According to PBEsol ΔSCF on HSE06 geometries, a Ge atom (bonded to 1 Si at 2.42 Å and 2 Ge at 2.48 to 2.53 Å; 2.0 Å from the defect's centre; 1.8 Å into the Si0.5Ge0.5 from the interface) at a Si vacancy (charge -2; 0.7 Å into the Si0.5Ge0.5 from the interface) in a stack of pseudomorphic Si0.5Ge0.5 layer on the Si(001) substrate (remark: atoms' shifts narrowly missed their lab check; one small model of the interface; not converged with the cell's size) has a Ge 2p core-level shift relative to the mean binding energy inside defect-free Si0.5Ge0.5 of -0.87 eV and an initial-state contribution to the Ge 2p core-level shift relative to the mean line position inside defect-free Si0.5Ge0.5 of -0.77 eV.